First-principles data

## V2Ru3Zn [P4/mmm], uniaxial strain ε = -2.4% along [001]
DFT-r2SCAN results
remark: without LO-TO splitting
top zone-centre optical mode: 330 cm^-1

## RbSrH2F [P4/mmm], on the lattice of RbCaH2F
r2SCAN+D3(BJ) results
calculated min. direct gap: 2.768 eV

## ordered Rb2Se0.5Te0.5 [R-3m]
GW (G0W0@r2SCAN) results
calculated min. direct gap: 3.441 eV

## Heusler TaNi2Al
BLYP results
min. optical phonon freq. at Γ (imag. as negative): 112.5 cm^-1

## HfMn3P2 [I4mm]
DFT-HSE06 results
remark: doubtful
GH: 57.84 GPa
Hill-averaged Young's modulus: 147.4 GPa
elastic stiffness c11: 166.8 GPa
elastic stiffness c12: 88.65 GPa
elastic stiffness c13: 73.83 GPa
elastic stiffness c33: 175.0 GPa

## Ba2RuZnO6 [Fm-3m]
DFT-r2SCAN results
remark: not the ground state
ΔEf: -2.1 eV atom⁻¹

## RbCdSb [P6_3/mmc]
MACE-MPA-0+D3(BJ) (machine-learned potential) results
remark: without LO-TO splitting
top zone-centre optical mode: 161 cm^-1

## NaAu2AlF6 [R-3]
DFT-HSE06 results
calculated min. direct gap: 2.747 eV

## Ca2FeCo3Si4 [C222]
DFT-r2SCAN results
calculated VBM–CBM gap: 0.0 eV

## CsRb2Ir3Se6 [Cm]
DFT-r2SCAN results
ΔEf: -0.7 eV atom⁻¹

## Cu2AgAl3S6 [C2]
DFT-r2SCAN results
total (electronic + ionic) dielectric constant: 8

## In2GaAl2As5 [I-4m2]
SevenNet-l3i5 (machine-learned potential) results
bulk modulus: 57 GPa

## Ti4Bi2Sb5As [Amm2], -1.2% (010) biaxial strain
PET-OMat-S (machine-learned potential) results
min. optical phonon freq. at Γ (imag. as negative): 66.69 cm^-1

## B6N5Sb [Pmm2]
DFT-HSE06 results
average DOS within approximately ±0.4 eV of the Fermi level: 0.082 states/eV per atom

## YScAlN3 [P3m1], uniaxial strain ε = +0.8% along [1-100]
DFT-HSE06 results
calculated VBM–CBM gap: 1.3 eV

## ScAlN2 [P4/nmm]
DFT-HSE06 results
calculated VBM–CBM gap: 1.3 eV

## Au2CuSn [R3m], -1.5% (10-10) biaxial strain
rev-vdW-DF2 results
remark: doubtful
strain-induced change in total energy: 1.723 meV per atom

## HfIr2Si2 [I4/mmm]
DFT-r2SCAN results
min. optical phonon freq. at Γ (imag. as negative): 76.35 cm^-1

## Ga4NAs2Sb [I-42m]
DD-RSH-CAM+SOC results
calculated VBM–CBM gap: 0.9 eV

## Cu2NiPbO4 [P2/m]
PET-OMat-S (machine-learned potential) results
remark: not the ground state; without LO-TO splitting
top zone-centre optical mode: 644 cm^-1

## La2Bi [I4/mmm]
rMS-RPBEl results
ΔEf: -0.8 eV atom⁻¹

## chalcopyrite AgInTe2, uniaxial strain ε = +2.25% along [110]
PET-MAD-S 1.6 (machine-learned potential) results
min. optical phonon freq. at Γ (imag. as negative): 29.68 cm^-1

## Ga7P3As2Sb2 [R3m], applied [11-20]–[0001] shear of +1.2%
DFT-r2SCAN results
remark: without LO-TO splitting
top zone-centre optical mode: 366 cm^-1

## NaLi3Be2Te3S [Cm]
optB88-vdW results
remark: doubtful: it includes the strain energy of another functional's geometry
ΔEf: -0.9 eV atom⁻¹

## Mg2ZnO3 [Immm], applied [010]–[100] shear of +3.6%
DFT-HSE06 results
calculated min. direct gap: 5.218 eV

## YAsO3 [R3m]
DFT-PBEsol results
cell volume per atom: 17 Å3/atom

## NaAg2InCl6 [R3], (0001) biaxial strain, ε∥ = -4.5%, ε⊥ = 0
DFT-r2SCAN results
strain-induced change in total energy: 28.55 meV per atom
half-trace of the in-plane stress tensor (compression negative): -4.643 GPa

## MgVO2 [C2/m], uniaxial strain ε = +2% along [100]
LC-ωPBE results
cell volume per atom: 10 Å3/atom

## Sc3SeS2 [Cmcm]
r2SCAN+rVV10 results
remark: doubtful: it includes the strain energy of another functional's geometry
ΔEf: -2.0 eV atom⁻¹

## TiAs2O6H2 [P-3], on the lattice of TiAs2O6F2
DFT (LDA) results
calculated min. direct gap: 2.951 eV

## Ti3MoGe2 [P-3m1]
DFT-HSE06 results
average DOS within approximately ±0.2 eV of the Fermi level: 0.541 states/eV per atom

## FePd [I41/amd], -0.5% biaxial strain in the (001) plane
DFT-r2SCAN results
cell volume per atom: 14 Å3/atom